Computed values

We ran r²SCAN+U on CoCrO4 (Cmcm) and found that its electron density of states mass is 4.9 m_e, its effective density of conduction states at 300 K is 2.7e+20 per cm³, its distance to the next conduction band of its spin is 0.00 eV, its hole mass is 2.3 m_e, its hole density of states mass is 2.8 m_e and its effective density of valence states at 300 K is 1.2e+20 per cm³.
When Cl4Cs2F2V (C2/m) is calculated with r²SCAN+U+rVV10 shifted to the HSE06 gap, the refractive index at 589 nm (nearly perpendicular to the bc plane) is 1.69, the refractive index at 589 nm (along b) is 1.78 and the refractive index at 589 nm (at 5° from c) is 1.78.
When CuHf3Sb2Zr3 (P-62m) is calculated with r2SCAN, the interband ε2 (0.5 eV) is 32, the interband ε2 (0.75 eV) is 29, the interband ε2 (1 eV) is 25, the interband ε2 (1.25 eV) is 28, the interband ε2 (1.5 eV) is 25 and the interband ε2 (2 eV) is 18.
We ran r2SCAN on AlGa2SrZn (I-4m2) and found that its wavelength (dip in reflectance) is 440 nm and its reflectance (dip in reflectance) is 53 %.
We ran r²SCAN+rVV10 on Bi2Cs2LiSc (Ibam) and found that its electron density of states mass is 4.1 m_e, its effective density of conduction states at 300 K is 2.1e+20 per cm³, its distance to the next conduction band is 0.02 eV, its hole mass is 0.81 m_e, its hole density of states mass is 1.6 m_e and its effective density of valence states at 300 K is 4.9e+19 per cm³.
When BFe6Si2 (P-62m) is calculated with r2SCAN, the net moment is 1.48 μB per atom.
When Bi2InTi5 (I4/mcm) is calculated with r2SCAN, the electrons per atom (filled shells, Bi 6s) is 1.6, the band centre from the Fermi level (filled shells, Bi 6s) is -12.00 eV, the electrons per atom (filled shells, Bi 6p) is 3.7 and the band centre from the Fermi level (filled shells, Bi 6p) is -3.76 eV.
We ran r2SCAN on FeRh4TiZn2 (P4/mmm) and found that its wavelength (dip in reflectance) is 620 nm and its reflectance (dip in reflectance) is 55 %.
We ran r²SCAN+rVV10 on Ca3CeNa2Se6 (C2/m) and found that its electrons per atom (filled shells, Ce 5d) is 2.1, its electrons per atom (filled shells, Ce 4f) is 1.0, its band centre from the valence band top (filled shells, Ce 4f) is -0.62 eV, its electrons per atom (filled shells, Se 4p) is 5.1 and its band centre from the valence band top (filled shells, Se 4p) is -1.24 eV.
We ran r2SCAN on AlGaSn (F-43m) and found that its colour CIELAB (L*) is 96, its colour CIELAB (a*) is -3, its colour CIELAB (b*) is 7 and its colour CIELAB (C*) is 8.
We ran r2SCAN on InPb3Y2 (Cmmm) and found that its electrons per atom (filled shells, Y 4d) is 2.1, its band centre from the Fermi level (filled shells, Y 4d) is -2.06 eV, its electrons per atom (filled shells, In 5s) is 1.3, its band centre from the Fermi level (filled shells, In 5s) is -5.24 eV, its electrons per atom (filled shells, In 5p) is 1.9 and its band centre from the Fermi level (filled shells, In 5p) is -3.08 eV.
When Br4Cs2I2U (I4/mmm) is calculated with r²SCAN+U, the mean Bader basin volume (Cs) is 42.4 Å³, the mean Bader basin volume (U) is 20.4 Å³, the mean Bader basin volume (I) is 52.9 Å³ and the mean Bader basin volume (Br) is 43.0 Å³.